Relaxed structures from a DFT study of an adatom of Ti on free-standing monolayer WSe2 (2H) under 4% biaxial tension

They can include metastable forms and reference structures, such as a clean host or a free molecule. Learned potentials proposed many of the starting structures, and made any amorphous part.

A slab (Se72TiW36, charge +1, net moment 1 μB), relaxed in r2SCAN+rVV10:
109
Lattice="20.5869 0 0 -10.2934 17.8287 0 0 0 19" pbc="T T F"
Se 6.869 1.985 7.144
Se 10.294 1.985 7.133
Se 13.718 1.985 7.144
Se 5.155 4.955 7.143
Se 8.582 4.954 7.131
Se 12.006 4.954 7.131
Se 15.433 4.955 7.144
Se -3.434 7.927 7.132
Se 0 7.921 7.138
Se 3.435 7.927 7.131
Se 6.867 7.921 7.132
Se 10.294 7.92 7.131
Se 13.721 7.921 7.133
Se -5.146 10.89 7.132
Se -1.716 10.895 7.129
Se 1.716 10.895 7.129
Se 5.146 10.89 7.132
Se 8.579 10.887 7.144
Se 12.009 10.887 7.145
Se -3.434 13.868 7.14
Se 0 13.867 7.129
Se 3.434 13.868 7.139
Se -1.711 16.839 7.132
Se 1.712 16.839 7.132
Se 0 1.992 7.207
Se 3.45 1.99 7.15
Se 17.138 1.991 7.151
Se -1.725 4.957 7.151
Se 1.727 4.957 7.15
Se 10.294 13.846 7.152
Se -6.863 13.856 7.153
Se 6.863 13.855 7.152
Se -8.567 16.832 7.207
Se -5.137 16.844 7.152
Se 5.138 16.844 7.152
Se 8.568 16.832 7.208
W 0 11.885 8.749
W 0.002 0 8.82
W 3.481 0.034 8.788
W 6.881 0 8.763
W 10.294 0.002 8.754
W 13.706 0.001 8.763
W 17.106 0.035 8.789
W 1.772 2.997 8.787
W 5.16 2.978 8.773
W 8.586 2.978 8.756
W 12.002 2.978 8.757
W 15.428 2.978 8.774
W 18.816 2.997 8.788
W 0.001 5.946 8.767
W 6.873 5.945 8.756
W 10.294 5.942 8.754
W 13.715 5.945 8.757
W -3.44 5.958 8.763
W 3.442 5.958 8.762
W -1.719 8.918 8.752
W 1.72 8.918 8.752
W 5.15 8.912 8.753
W 8.581 8.904 8.757
W 12.007 8.904 8.757
W 15.438 8.913 8.753
W -6.853 11.869 8.764
W -3.43 11.881 8.753
W 3.43 11.88 8.753
W 6.854 11.869 8.763
W 10.294 11.871 8.774
W 8.583 14.797 8.789
W 12.003 14.797 8.789
W -5.144 14.856 8.769
W -1.711 14.858 8.753
W 1.711 14.858 8.753
W 5.144 14.855 8.768
Se 3.471 2.004 10.413
Se 6.885 1.985 10.382
Se 10.294 1.983 10.377
Se 13.702 1.985 10.383
Se 17.115 2.004 10.414
Se 0.002 2.057 10.378
Se -1.732 4.989 10.391
Se 1.735 4.989 10.39
Se 5.162 4.97 10.382
Se 8.584 4.956 10.378
Se 12.003 4.956 10.379
Se 15.426 4.969 10.383
Se -3.435 7.937 10.378
Se 0.001 7.936 10.374
Se 3.436 7.937 10.378
Se 6.865 7.922 10.376
Se 10.294 7.916 10.379
Se 13.723 7.922 10.377
Se -5.136 10.884 10.379
Se -1.712 10.896 10.372
Se 1.713 10.896 10.372
Se 5.137 10.884 10.379
Se 8.57 10.873 10.383
Se 12.017 10.873 10.383
Se -6.839 13.832 10.392
Se 6.839 13.832 10.392
Se 10.293 13.821 10.414
Se -3.42 13.86 10.376
Se 0 13.863 10.373
Se 3.421 13.86 10.375
Se -8.512 16.801 10.379
Se -5.105 16.835 10.392
Se -1.701 16.835 10.379
Se 1.702 16.835 10.379
Se 5.106 16.835 10.392
Se 8.513 16.8 10.378
Ti -0.001 0.001 11.871

A slab (Se72TiW36, charge +1, net moment 3 μB), relaxed in r2SCAN+rVV10:
109
Lattice="20.5869 0 0 -10.2934 17.8287 0 0 0 19" pbc="T T F"
Se 3.444 1.973 7.316
Se 6.867 1.975 7.292
Se 10.291 1.975 7.292
Se 13.713 1.973 7.316
Se 1.715 4.966 7.317
Se 5.15 4.954 7.289
Se 8.579 4.951 7.279
Se 12.008 4.954 7.288
Se 15.442 4.967 7.317
Se -3.427 7.914 7.32
Se -0.003 7.914 7.321
Se 3.429 7.93 7.292
Se 6.862 7.925 7.279
Se 10.295 7.925 7.279
Se 13.728 7.93 7.292
Se -5.143 10.897 7.303
Se -1.715 10.893 7.309
Se 1.713 10.897 7.303
Se 5.141 10.895 7.293
Se 8.578 10.893 7.289
Se 12.016 10.895 7.292
Se -6.867 13.875 7.32
Se -3.432 13.868 7.309
Se 0.003 13.868 7.309
Se 3.438 13.875 7.32
Se 6.85 13.861 7.317
Se 10.307 13.861 7.318
Se -5.156 16.839 7.32
Se -1.715 16.835 7.303
Se 1.726 16.839 7.32
Se -0.008 1.976 7.437
Se 17.166 1.976 7.437
Se -1.715 4.916 7.387
Se 8.578 16.849 7.436
Se -8.608 16.856 7.386
Se 5.179 16.856 7.388
W 6.868 0.002 8.926
W 10.29 0.001 8.926
W 1.787 3.011 8.948
W 5.168 2.977 8.92
W 8.578 2.975 8.908
W 11.99 2.977 8.92
W 15.371 3.011 8.948
W 6.868 5.946 8.902
W 10.289 5.946 8.902
W 3.447 5.957 8.92
W 13.71 5.958 8.92
W -5.15 8.917 8.926
W -1.715 8.918 8.938
W 1.72 8.917 8.926
W 5.15 8.913 8.908
W 8.578 8.909 8.902
W 12.007 8.913 8.908
W -6.861 11.881 8.926
W -3.43 11.886 8.928
W 0.001 11.886 8.929
W 3.431 11.881 8.926
W 6.859 11.866 8.921
W 10.299 11.865 8.92
W 8.578 14.778 8.949
W -5.143 14.855 8.937
W -1.715 14.857 8.929
W 1.714 14.856 8.938
W 3.445 0.004 8.963
W 13.712 0.004 8.963
W 0.01 5.952 8.964
W 17.147 5.952 8.963
W -8.573 14.845 8.963
W 5.144 14.844 8.964
W 17.154 -0.002 9.061
W -1.716 2.976 9.062
W -10.289 17.825 9.061
Se 6.88 1.988 10.54
Se 10.278 1.988 10.54
Se 5.169 4.964 10.535
Se 8.579 4.958 10.526
Se 11.989 4.964 10.535
Se 3.446 7.935 10.54
Se 6.868 7.921 10.526
Se 10.289 7.921 10.526
Se 13.711 7.935 10.54
Se -5.147 10.895 10.548
Se 1.717 10.895 10.549
Se 5.145 10.878 10.54
Se 8.579 10.871 10.535
Se 12.012 10.877 10.54
Se -1.715 16.839 10.548
Se 3.495 1.997 10.568
Se 13.663 1.998 10.568
Se -1.715 5.005 10.613
Se 1.762 4.998 10.568
Se 15.395 4.998 10.567
Se -3.439 7.945 10.563
Se 0.009 7.946 10.563
Se -1.715 10.901 10.553
Se -6.846 13.849 10.563
Se 3.417 13.849 10.564
Se 6.846 13.805 10.569
Se 10.311 13.805 10.567
Se -3.425 13.864 10.553
Se -0.004 13.864 10.553
Se -8.531 16.812 10.612
Se -5.123 16.834 10.563
Se 1.693 16.835 10.564
Se 5.102 16.812 10.612
Se 0.175 2.081 10.674
Se 16.981 2.082 10.676
Se 8.58 16.637 10.676
Ti 18.872 0.991 11.721

A slab (Se72TiW36, charge +2, net moment 2 μB), relaxed in HSE06:
109
Lattice="20.5122 0 0 -10.2561 17.7641 0 0 0 19" pbc="T T F"
Se 3.432 1.981 7.121
Se 6.843 1.979 7.108
Se 10.257 1.977 7.099
Se 13.671 1.979 7.108
Se 17.081 1.981 7.121
Se -1.718 4.933 7.117
Se 1.719 4.933 7.117
Se 5.136 4.935 7.108
Se 8.55 4.935 7.099
Se 11.963 4.935 7.099
Se 15.377 4.935 7.108
Se -3.422 7.895 7.1
Se 0.001 7.889 7.104
Se 3.423 7.895 7.1
Se 6.842 7.892 7.099
Se 10.257 7.891 7.099
Se 13.672 7.892 7.099
Se 8.55 10.848 7.108
Se 11.964 10.848 7.108
Se -5.129 10.852 7.1
Se -1.71 10.854 7.098
Se 1.711 10.854 7.097
Se 5.13 10.852 7.1
Se -6.842 13.808 7.117
Se -3.423 13.819 7.104
Se 0 13.817 7.097
Se 3.424 13.818 7.104
Se 6.843 13.808 7.117
Se 10.257 13.8 7.121
Se -5.123 16.785 7.117
Se -1.706 16.779 7.1
Se 1.708 16.779 7.1
Se 5.125 16.785 7.117
Se 0.001 1.983 7.157
Se -8.538 16.771 7.157
Se 8.539 16.771 7.157
W 6.85 0.004 8.727
W 10.257 0.003 8.719
W 13.663 0.004 8.727
W 5.142 2.968 8.737
W 8.553 2.965 8.722
W 11.961 2.965 8.722
W 15.371 2.968 8.737
W 0.001 5.919 8.731
W 3.43 5.929 8.727
W 6.845 5.923 8.722
W 10.257 5.921 8.72
W 13.668 5.923 8.722
W 17.084 5.929 8.727
W -1.711 8.881 8.718
W 1.712 8.882 8.718
W 5.132 8.879 8.719
W 8.549 8.874 8.722
W 11.964 8.874 8.722
W 15.381 8.879 8.719
W -3.419 11.84 8.718
W 0.001 11.842 8.715
W 3.42 11.84 8.718
W 6.836 11.829 8.727
W 10.257 11.826 8.737
W 13.677 11.829 8.727
W -5.128 14.803 8.731
W -1.707 14.805 8.718
W 1.708 14.805 8.718
W 5.129 14.803 8.731
W 0.001 -0.001 8.765
W 3.45 0.022 8.753
W 17.063 0.022 8.753
W 1.745 2.976 8.753
W 18.769 2.976 8.753
W 8.551 14.764 8.753
W 11.962 14.764 8.753
Se 0 2.033 10.346
Se 6.858 1.978 10.348
Se 10.257 1.975 10.341
Se 13.655 1.978 10.348
Se 5.143 4.949 10.348
Se 8.553 4.937 10.342
Se 11.961 4.937 10.342
Se 15.37 4.949 10.348
Se -3.422 7.905 10.341
Se 0.001 7.903 10.34
Se 3.424 7.905 10.341
Se 6.84 7.893 10.341
Se 10.257 7.888 10.342
Se 13.673 7.893 10.341
Se -5.121 10.846 10.341
Se 5.122 10.846 10.341
Se 8.541 10.835 10.348
Se 11.972 10.835 10.348
Se -1.707 10.856 10.336
Se 1.708 10.856 10.336
Se -3.411 13.812 10.34
Se 0.001 13.814 10.336
Se 3.412 13.812 10.339
Se -8.493 16.746 10.346
Se 8.494 16.745 10.346
Se -1.698 16.775 10.341
Se 1.699 16.775 10.341
Se 3.455 1.994 10.371
Se 17.058 1.994 10.37
Se -1.725 4.966 10.354
Se 1.727 4.966 10.354
Se -6.817 13.785 10.353
Se 6.818 13.785 10.353
Se 10.257 13.774 10.37
Se -5.091 16.774 10.353
Se 5.092 16.774 10.353
Ti 0 -0.002 11.903

A slab (Se72TiW36, charge +1, net moment 3 μB), relaxed in HSE06:
109
Lattice="20.5122 0 0 -10.2561 17.7641 0 0 0 19" pbc="T T F"
Se 3.433 1.981 7.11
Se 6.842 1.977 7.1
Se 10.256 1.976 7.091
Se 13.671 1.977 7.1
Se 17.08 1.981 7.111
Se -1.716 4.93 7.11
Se 1.716 4.93 7.11
Se 5.134 4.935 7.1
Se 8.549 4.935 7.09
Se 11.964 4.935 7.09
Se 15.379 4.935 7.1
Se -3.42 7.896 7.091
Se 0 7.889 7.098
Se 3.421 7.896 7.091
Se 6.84 7.893 7.09
Se 10.256 7.892 7.09
Se 13.673 7.893 7.091
Se 8.548 10.85 7.1
Se -5.128 10.853 7.091
Se -1.71 10.855 7.09
Se 1.71 10.855 7.09
Se 5.128 10.853 7.091
Se 11.964 10.85 7.1
Se -6.843 13.812 7.11
Se -3.424 13.819 7.098
Se 0 13.816 7.09
Se 3.424 13.819 7.098
Se 6.844 13.812 7.11
Se 10.257 13.8 7.11
Se -5.127 16.784 7.11
Se -1.707 16.778 7.091
Se 1.707 16.777 7.091
Se 5.128 16.784 7.111
Se 0 1.954 7.183
Se -8.563 16.786 7.183
Se 8.563 16.786 7.183
W 3.456 0.033 8.744
W 6.851 0.001 8.717
W 10.256 0.001 8.709
W 13.662 0.001 8.717
W 17.056 0.033 8.744
W 1.757 2.976 8.744
W 5.14 2.967 8.727
W 8.553 2.965 8.711
W 11.96 2.965 8.712
W 15.373 2.967 8.727
W 18.756 2.976 8.744
W -3.426 5.931 8.717
W 0 5.92 8.724
W 3.427 5.931 8.717
W 6.845 5.923 8.711
W 10.256 5.921 8.709
W 13.668 5.924 8.712
W -1.711 8.883 8.71
W 1.712 8.883 8.709
W 5.13 8.88 8.709
W 8.548 8.874 8.711
W 11.964 8.874 8.712
W 15.383 8.88 8.709
W -6.832 11.83 8.718
W -3.418 11.84 8.71
W 0 11.842 8.707
W 3.418 11.839 8.71
W 6.832 11.83 8.717
W 10.256 11.829 8.727
W -5.128 14.803 8.725
W -1.707 14.804 8.71
W 1.707 14.804 8.71
W 5.129 14.803 8.725
W 8.557 14.753 8.744
W 11.955 14.754 8.744
W 0 -0.001 8.836
Se 6.857 1.977 10.335
Se 10.256 1.974 10.329
Se 13.656 1.977 10.335
Se 5.141 4.949 10.335
Se 8.552 4.937 10.33
Se 11.961 4.937 10.33
Se 15.371 4.949 10.335
Se -1.726 4.964 10.345
Se 1.726 4.964 10.344
Se -3.422 7.905 10.331
Se 0 7.903 10.329
Se 3.423 7.905 10.33
Se 6.839 7.894 10.329
Se 10.256 7.889 10.33
Se 13.674 7.894 10.329
Se -5.121 10.847 10.331
Se 5.121 10.847 10.33
Se 8.541 10.837 10.335
Se 11.972 10.837 10.335
Se -1.707 10.856 10.326
Se 1.708 10.856 10.326
Se -6.819 13.786 10.345
Se -3.411 13.812 10.33
Se 0 13.814 10.326
Se 3.411 13.811 10.33
Se 6.819 13.786 10.345
Se -5.093 16.776 10.345
Se -1.698 16.775 10.331
Se 1.699 16.774 10.331
Se 5.093 16.775 10.344
Se 3.458 1.996 10.367
Se 17.055 1.996 10.368
Se 0 2.071 10.369
Se 10.256 13.772 10.368
Se -8.461 16.728 10.37
Se 8.462 16.727 10.369
Ti -0.001 -0.001 11.911

A slab (Se72TiW36, charge +1, net moment 1 μB), relaxed in HSE06:
109
Lattice="20.5122 0 0 -10.2561 17.7641 0 0 0 19" pbc="T T F"
Se 3.44 1.987 7.142
Se 6.845 1.978 7.139
Se 10.256 1.978 7.129
Se 13.666 1.978 7.139
Se 17.072 1.986 7.143
Se -1.721 4.942 7.145
Se 1.721 4.942 7.145
Se 5.135 4.94 7.139
Se 8.55 4.937 7.127
Se 11.962 4.937 7.127
Se 15.376 4.94 7.139
Se -3.422 7.901 7.128
Se 0 7.893 7.136
Se 3.421 7.901 7.128
Se 6.84 7.894 7.129
Se 10.256 7.891 7.127
Se 13.671 7.894 7.129
Se 8.545 10.847 7.138
Se 11.966 10.847 7.138
Se -5.125 10.851 7.127
Se -1.709 10.856 7.126
Se 1.708 10.856 7.126
Se 5.124 10.851 7.127
Se -6.837 13.803 7.144
Se -3.421 13.818 7.135
Se -0.001 13.816 7.126
Se 3.419 13.818 7.136
Se 6.836 13.803 7.144
Se 10.255 13.792 7.141
Se -5.116 16.784 7.144
Se -1.703 16.777 7.127
Se 1.703 16.777 7.127
Se 5.115 16.784 7.145
Se 0 1.988 7.202
Se -8.535 16.77 7.201
Se 8.534 16.77 7.202
W 10.256 0.002 8.746
W 8.554 2.968 8.749
W 11.957 2.968 8.749
W 6.847 5.925 8.749
W 10.256 5.922 8.747
W 13.665 5.925 8.749
W -1.713 8.887 8.747
W 1.712 8.887 8.747
W 5.129 8.881 8.747
W 8.548 8.872 8.749
W 11.963 8.872 8.749
W 15.382 8.881 8.746
W -3.417 11.838 8.746
W -0.001 11.843 8.744
W 3.416 11.838 8.746
W -1.704 14.805 8.746
W 1.703 14.805 8.746
W 0 -0.001 8.807
W 3.473 0.038 8.775
W 6.857 -0.001 8.753
W 13.654 -0.001 8.754
W 17.038 0.038 8.776
W 1.769 2.989 8.776
W 5.141 2.969 8.763
W 15.37 2.969 8.763
W 18.742 2.989 8.777
W -3.428 5.94 8.754
W 0 5.923 8.759
W 3.427 5.94 8.754
W -6.827 11.826 8.753
W 6.826 11.826 8.754
W 10.256 11.827 8.763
W 8.551 14.737 8.775
W 11.959 14.737 8.775
W -5.127 14.803 8.758
W 5.126 14.803 8.758
Se 3.462 1.999 10.399
Se 6.86 1.977 10.369
Se 10.256 1.976 10.366
Se 13.651 1.977 10.37
Se 17.05 1.999 10.4
Se 0 2.052 10.358
Se 8.552 4.938 10.368
Se 11.959 4.938 10.368
Se -1.729 4.972 10.379
Se 1.728 4.972 10.379
Se 5.142 4.953 10.37
Se 15.369 4.953 10.37
Se -3.423 7.91 10.368
Se -0.001 7.907 10.364
Se 3.422 7.91 10.369
Se 6.839 7.895 10.366
Se 10.256 7.889 10.368
Se 13.672 7.895 10.366
Se -5.118 10.846 10.368
Se 5.117 10.846 10.368
Se 8.538 10.835 10.369
Se 11.973 10.835 10.369
Se -1.707 10.858 10.363
Se 1.706 10.858 10.363
Se -6.815 13.782 10.377
Se -3.41 13.812 10.363
Se -0.001 13.814 10.363
Se 3.408 13.811 10.363
Se 6.814 13.781 10.378
Se 10.256 13.767 10.399
Se -8.479 16.738 10.357
Se 8.478 16.737 10.357
Se -5.086 16.775 10.378
Se -1.696 16.774 10.368
Se 1.695 16.774 10.368
Se 5.085 16.775 10.378
Ti -10.257 17.762 11.874

A slab (Se72TiW36, net moment 2 μB), relaxed in HSE06:
109
Lattice="20.5122 0 0 -10.2561 17.7641 0 0 0 19" pbc="T T F"
Se 3.435 1.984 7.131
Se 6.842 1.976 7.126
Se 10.256 1.977 7.116
Se 13.669 1.976 7.126
Se 17.076 1.984 7.131
Se -1.717 4.937 7.133
Se 1.717 4.937 7.133
Se 5.132 4.938 7.126
Se 8.549 4.936 7.115
Se 11.963 4.936 7.115
Se 15.379 4.938 7.126
Se -3.42 7.9 7.114
Se 0 7.893 7.123
Se 3.42 7.9 7.114
Se 6.84 7.894 7.116
Se 10.256 7.893 7.115
Se 13.672 7.894 7.116
Se -5.125 10.853 7.114
Se -1.709 10.856 7.113
Se 1.708 10.856 7.113
Se 5.124 10.852 7.114
Se 8.546 10.85 7.127
Se 11.966 10.85 7.126
Se -6.839 13.809 7.133
Se -3.421 13.818 7.123
Se 0 13.816 7.113
Se 3.42 13.818 7.123
Se 6.838 13.809 7.133
Se 10.256 13.798 7.131
Se -5.122 16.783 7.133
Se -1.705 16.776 7.114
Se 1.704 16.776 7.114
Se 5.122 16.782 7.133
Se 0 1.96 7.214
Se -8.559 16.785 7.214
Se 8.558 16.784 7.214
W 10.256 0 8.731
W 5.137 2.967 8.749
W 8.553 2.967 8.734
W 11.959 2.967 8.734
W 15.374 2.966 8.749
W -3.425 5.939 8.739
W 0 5.924 8.746
W 3.424 5.939 8.739
W 6.845 5.924 8.734
W 10.256 5.922 8.732
W 13.666 5.924 8.734
W -5.129 8.882 8.731
W -1.713 8.887 8.731
W 1.712 8.887 8.732
W 5.128 8.882 8.731
W 8.548 8.874 8.734
W 11.963 8.874 8.734
W -6.826 11.829 8.739
W -3.416 11.838 8.732
W 0 11.843 8.729
W 3.416 11.838 8.732
W 6.825 11.829 8.739
W 10.256 11.832 8.749
W -5.126 14.802 8.746
W -1.704 14.804 8.732
W 1.703 14.804 8.732
W 5.125 14.802 8.746
W -3.401 17.761 8.739
W 3.4 17.761 8.739
W 3.469 0.039 8.764
W 17.043 0.039 8.764
W 1.768 2.985 8.764
W 18.744 2.985 8.764
W 8.554 14.741 8.764
W 11.957 14.741 8.764
W -0.001 0 8.861
Se 10.256 1.975 10.348
Se 0 7.907 10.348
Se 6.838 7.895 10.349
Se 13.674 7.895 10.348
Se -1.707 10.857 10.347
Se 1.706 10.857 10.347
Se -3.409 13.811 10.348
Se 0 13.814 10.347
Se 3.408 13.811 10.348
Se 3.456 1.996 10.388
Se 6.857 1.976 10.353
Se 13.655 1.976 10.353
Se 17.055 1.996 10.388
Se -0.001 2.084 10.379
Se 8.551 4.937 10.351
Se 11.961 4.937 10.35
Se -1.728 4.969 10.363
Se 1.727 4.969 10.363
Se 5.139 4.951 10.353
Se 15.372 4.951 10.353
Se -3.422 7.908 10.351
Se 3.421 7.908 10.352
Se 10.256 7.89 10.351
Se -5.119 10.847 10.351
Se 5.118 10.847 10.352
Se 8.538 10.838 10.353
Se 11.973 10.838 10.353
Se -6.817 13.784 10.364
Se 6.816 13.784 10.364
Se 10.256 13.773 10.388
Se -8.451 16.722 10.379
Se 8.451 16.723 10.378
Se -5.089 16.775 10.364
Se -1.697 16.773 10.351
Se 1.696 16.773 10.351
Se 5.089 16.775 10.363
Ti 0 0 11.887

A slab (Se72TiW36, net moment 4 μB), relaxed in HSE06:
109
Lattice="20.5122 0 0 -10.2561 17.7641 0 0 0 19" pbc="T T F"
Se 3.435 1.983 7.127
Se 6.843 1.978 7.117
Se 10.256 1.975 7.109
Se 13.67 1.978 7.117
Se 17.078 1.982 7.128
Se -1.715 4.936 7.127
Se 1.716 4.936 7.126
Se 5.135 4.936 7.117
Se 8.55 4.935 7.109
Se 11.963 4.935 7.11
Se 15.378 4.936 7.117
Se -3.421 7.897 7.11
Se 0 7.892 7.113
Se 3.421 7.897 7.11
Se 6.84 7.893 7.109
Se 10.256 7.892 7.11
Se 13.673 7.893 7.109
Se 8.549 10.848 7.117
Se 11.964 10.848 7.117
Se -5.127 10.852 7.11
Se -1.709 10.855 7.107
Se 1.709 10.855 7.107
Se 5.127 10.852 7.11
Se -6.839 13.809 7.127
Se -3.42 13.817 7.113
Se 0 13.815 7.107
Se 3.421 13.817 7.113
Se 6.839 13.809 7.127
Se 10.256 13.797 7.127
Se -5.123 16.781 7.127
Se -1.706 16.777 7.11
Se 1.706 16.777 7.11
Se 5.123 16.781 7.127
Se 0 1.956 7.198
Se -8.561 16.785 7.198
Se 8.561 16.784 7.197
W 6.852 0.002 8.732
W 10.256 0.001 8.724
W 13.661 0.002 8.732
W 5.143 2.968 8.741
W 8.553 2.963 8.727
W 11.959 2.963 8.727
W 15.37 2.968 8.741
W 0 5.927 8.738
W 3.428 5.931 8.731
W 6.844 5.924 8.727
W 10.256 5.921 8.725
W 13.669 5.925 8.727
W 17.084 5.931 8.732
W -1.71 8.884 8.725
W 1.71 8.884 8.724
W 5.13 8.88 8.724
W 8.547 8.874 8.727
W 11.966 8.874 8.727
W 15.383 8.88 8.724
W -3.416 11.84 8.725
W 0 11.842 8.722
W 3.417 11.84 8.724
W 6.833 11.828 8.732
W 10.256 11.826 8.741
W 13.679 11.828 8.732
W -5.122 14.799 8.738
W -1.706 14.801 8.724
W 1.707 14.801 8.725
W 5.122 14.799 8.738
W 0 -0.001 8.845
W 3.46 0.032 8.755
W 17.052 0.031 8.756
W 1.758 2.98 8.755
W 18.755 2.98 8.756
W 8.554 14.751 8.755
W 11.959 14.751 8.755
Se 6.856 1.977 10.347
Se 10.256 1.973 10.342
Se 13.656 1.977 10.348
Se 5.141 4.948 10.347
Se 8.552 4.936 10.342
Se 11.961 4.936 10.342
Se 15.371 4.948 10.348
Se -3.422 7.905 10.342
Se 0 7.906 10.343
Se 3.422 7.905 10.342
Se 6.838 7.894 10.342
Se 10.256 7.889 10.342
Se 13.675 7.894 10.342
Se -5.12 10.847 10.342
Se 5.121 10.847 10.342
Se 8.541 10.837 10.348
Se 11.971 10.837 10.348
Se -1.707 10.857 10.339
Se 1.707 10.856 10.339
Se -3.409 13.81 10.343
Se 0 13.813 10.339
Se 3.409 13.81 10.343
Se -1.698 16.774 10.342
Se 1.699 16.774 10.342
Se 3.457 1.995 10.375
Se 17.056 1.995 10.375
Se 0 2.075 10.374
Se -1.725 4.967 10.354
Se 1.725 4.967 10.354
Se -6.816 13.786 10.354
Se 6.817 13.785 10.354
Se 10.256 13.773 10.375
Se -8.457 16.725 10.374
Se 8.458 16.725 10.373
Se -5.091 16.773 10.354
Se 5.091 16.773 10.354
Ti 0 -0.001 11.893

A slab (Se72TiW36, net moment 2 μB), relaxed in HSE06:
109
Lattice="20.5122 0 0 -10.2561 17.7641 0 0 0 19" pbc="T T F"
Se 10.237 1.982 7.448
Se 13.654 1.981 7.431
Se 11.945 4.946 7.446
Se 15.368 4.949 7.432
Se -1.716 4.99 7.44
Se -3.422 7.917 7.435
Se 13.658 7.908 7.449
Se -1.704 10.859 7.447
Se 0 13.81 7.446
Se 1.689 16.769 7.434
Se 5.077 16.755 7.44
Se 6.818 1.985 7.499
Se 17.079 1.983 7.454
Se 0.024 2.099 7.479
Se 1.732 4.937 7.515
Se 5.123 4.919 7.513
Se 8.532 4.942 7.474
Se 0.013 7.902 7.46
Se 3.429 7.892 7.486
Se 6.837 7.895 7.49
Se 10.242 7.905 7.474
Se 5.136 10.848 7.486
Se -5.127 10.86 7.454
Se 1.718 10.851 7.46
Se 8.557 10.868 7.513
Se 11.946 10.866 7.499
Se -3.424 13.82 7.474
Se 3.419 13.802 7.46
Se 6.847 13.795 7.515
Se 8.452 16.694 7.48
Se -1.712 16.774 7.453
Se 3.415 1.92 7.602
Se -6.856 13.831 7.563
Se 10.3 13.846 7.603
Se -5.15 16.785 7.562
Se -8.638 16.829 7.836
W 15.357 2.977 9.049
W 6.885 0.002 9.107
W 10.256 0 9.06
W 13.639 0.003 9.051
W 20.174 0.198 9.092
W -1.736 3.045 9.067
W 8.55 2.968 9.09
W 11.954 2.966 9.056
W -0.009 5.948 9.091
W 3.428 5.94 9.124
W 6.839 5.924 9.109
W 10.249 5.925 9.081
W 13.664 5.928 9.056
W 17.073 5.951 9.051
W -5.128 8.882 9.061
W -1.708 8.889 9.064
W 1.711 8.889 9.087
W 5.127 8.882 9.106
W 8.545 8.879 9.109
W 11.961 8.876 9.09
W -3.405 11.833 9.075
W 0.004 11.84 9.068
W 3.414 11.838 9.087
W 6.825 11.825 9.124
W 13.697 11.8 9.108
W -5.085 14.779 9.146
W -1.694 14.796 9.074
W 1.703 14.799 9.063
W 5.101 14.797 9.09
W 6.751 17.746 9.066
W 1.728 3.005 9.172
W 5.139 2.966 9.157
W 10.257 11.831 9.158
W 8.517 14.763 9.172
W -8.491 14.732 9.285
W -6.749 17.751 9.285
Se 6.88 1.977 10.734
Se 10.268 1.972 10.685
Se 13.658 1.982 10.667
Se 17.055 1.997 10.658
Se 8.559 4.937 10.711
Se 11.967 4.934 10.68
Se 15.368 4.945 10.668
Se -1.755 5.001 10.691
Se 1.704 5.005 10.745
Se 5.142 4.958 10.747
Se -3.425 7.907 10.677
Se -0.011 7.918 10.699
Se 3.414 7.918 10.725
Se 6.837 7.895 10.725
Se 10.26 7.883 10.711
Se 13.682 7.885 10.685
Se -5.094 10.819 10.7
Se 5.106 10.848 10.725
Se 8.533 10.832 10.747
Se 11.984 10.817 10.735
Se -1.698 10.85 10.687
Se 1.701 10.861 10.7
Se -3.361 13.783 10.718
Se 0.011 13.81 10.687
Se 3.394 13.814 10.699
Se 6.773 13.785 10.745
Se -1.66 16.766 10.699
Se 1.696 16.777 10.676
Se 5.048 16.784 10.69
Se 3.448 2.012 10.817
Se -0.074 2.166 10.774
Se -6.725 13.679 10.782
Se 10.237 13.771 10.817
Se -4.953 16.749 10.781
Se 8.342 16.745 10.774
Se -7.932 16.423 11.225
Ti -9.954 17.588 11.569
